Computed values

Pt₂GaBi (space group P2₁/m)
functional: r²SCAN
mean net atomic charge of Pt from Bader analysis: -0.74 e
mean net atomic charge of Ga from Bader analysis: 0.82 e
mean net atomic charge of Bi from Bader analysis: 0.67 e

K2Sc2Bi2Se (space group I4/mmm)
functional: r2SCAN+rVV10
mean net atomic charge of K from Bader analysis: 0.76 e
mean net atomic charge of Sc from Bader analysis: 1.57 e
mean net atomic charge of Bi from Bader analysis: -1.60 e
mean net atomic charge of Se from Bader analysis: -1.47 e

In₃AsSe₆ (space group P1̄)
functional: r2SCAN+rVV10
mean net atomic charge of In from Bader analysis: 1.19 e
mean net atomic charge of As from Bader analysis: 0.61 e
mean net atomic charge of Se from Bader analysis: -0.70 e

Zr₁₂TiAl₃ (space group P4/mmm)
functional: r²SCAN
mean net atomic charge of Zr from Bader analysis: 0.30 e
mean net atomic charge of Ti from Bader analysis: 0.17 e
mean net atomic charge of Al from Bader analysis: -1.27 e

NaGdCr2O8 (space group I-4m2)
functional: r²SCAN
mean net atomic charge of Na from Bader analysis: 0.90 e
mean net atomic charge of Gd from Bader analysis: 2.27 e
mean net atomic charge of Cr from Bader analysis: 2.20 e
mean net atomic charge of O from Bader analysis: -0.95 e

Sr₄Ir₂Ga₃ (space group C2/m)
functional: r²SCAN
mean net atomic charge of Sr from Bader analysis: 1.20 e
mean net atomic charge of Ir from Bader analysis: -1.66 e
mean net atomic charge of Ga from Bader analysis: -0.49 e

VPd4Al (space group P4/mmm)
functional: r²SCAN
mean net atomic charge of V from Bader analysis: 1.10 e
mean net atomic charge of Pd from Bader analysis: -0.78 e
mean net atomic charge of Al from Bader analysis: 2.03 e

Ca₂MgSbO₆ (space group P2₁/c)
functional: r²SCAN
mean net atomic charge of Ca from Bader analysis: 1.61 e
mean net atomic charge of Mg from Bader analysis: 1.77 e
mean net atomic charge of Sb from Bader analysis: 3.06 e
mean net atomic charge of O from Bader analysis: -1.34 e

CrB-type YbSi (space group Cmcm)
functional: r²SCAN
mean net atomic charge of Yb from Bader analysis: 1.30 e
mean net atomic charge of Si from Bader analysis: -1.30 e

CoNi₂IrAl₄ (space group R3̄m)
functional: r²SCAN
mean net atomic charge of Co from Bader analysis: -1.95 e
mean net atomic charge of Ni from Bader analysis: -1.34 e
mean net atomic charge of Ir from Bader analysis: -3.44 e
mean net atomic charge of Al from Bader analysis: 2.02 e

Sr₄Se₃S (space group R3̄m)
functional: r2SCAN+rVV10
mean net atomic charge of Sr from Bader analysis: 1.51 e
mean net atomic charge of Se from Bader analysis: -1.50 e
mean net atomic charge of S from Bader analysis: -1.53 e

C₁₅H₁₃NO (space group Cc)
functional: r2SCAN+rVV10
mean net atomic charge of C from Bader analysis: 0.10 e
mean net atomic charge of H from Bader analysis: 0.09 e
mean net atomic charge of O from Bader analysis: -1.27 e
mean net atomic charge of N from Bader analysis: -1.34 e